Task: estimate the DFT-HSE06 result for the (11-20) surface plane of Mg₂CdHgTe₄ (P3m1, No. 156) (t_film = 6.9 Å).
Answer: ionization potential 5.93 eV

Task: estimate the DFT-PBEsol result for the (100) surface plane of Ruddlesden–Popper NaPrTiO₄ (t_film = 3.7 Å).
Answer: ionization potential 2.76 eV

Task: estimate the MS-B86bl result for a (111)-cut slab of Sr₂Rh (t ≈ 8 Å, outermost Sr atoms replaced with Na).
Answer: ionization potential 2.75 eV

Task: estimate the DFT-PBEsol result for the (11-20) surface plane of KScSeTe (R3m, No. 160) (t_film = 8.2 Å).
Answer: ionization potential 4.52 eV